Simulation summary

Q: What does r2SCAN + SOC give for TlAlO₂ (space group R32, rhombohedral)?
A: The r2SCAN gap with the coupling is 2.73 eV.

Task: estimate the r2SCAN+U result for Sr₂Fe₃Sb(PO₄)₆ (space group R3, rhombohedral).
Answer: nearest neighbours (P–O) 1.51 Å, nearest neighbours (Fe–O) 1.94 Å, nearest neighbours (Sb–O) 1.96 Å and nearest neighbours (Sr–O) 2.53 Å

Q: What does r2SCAN+U give for FeAuF₆ (space group R-3, rhombohedral)?
A: The gap slope with pressure is 35.2 meV/GPa, the theoretical gap slope with log volume is -0.77 eV, the theoretical least direct gap slope with log volume is -1.09 eV, the log moment slope with log volume is -0.08 and the hydrostatic bulk modulus is 21.7 GPa.

Q: What does r2SCAN give for Bi₂MgRhO₆ (space group P2₁/c, monoclinic)?
A: The bulk modulus is 109 GPa.